rMS-RPBEl gives RbBaSrO<sub>6</sub>Cl in R3m (remark: doubtful) a hole effective mass m<sub>h</sub>* harmonically averaged over directions of 2.841 m_0.
PBEsol predicts that RbLi5H4At2 in C222 has a hole effective mass m<sub>h</sub>* harmonically averaged over directions of 1.136 m_0.
LDA+U gives the strontium vanadium palladium sulfide SrV<sub>2</sub>PdS<sub>8</sub> in P-3 a hole effective mass m<sub>h</sub>* harmonically averaged over directions of 0.875 m_0, a Voigt–Reuss–Hill shear modulus of 20.94 GPa, a VRH-averaged elastic modulus E of 55.14 GPa, a C<sub>11</sub> of 73.23 GPa and a C<sub>12</sub> of 37.48 GPa.
LDA predicts that ordered CdCl<sub>1.5</sub>Br<sub>0.5</sub> in Pmm2 has a hole effective mass m<sub>h</sub>* harmonically averaged over directions of 2.916 m_0.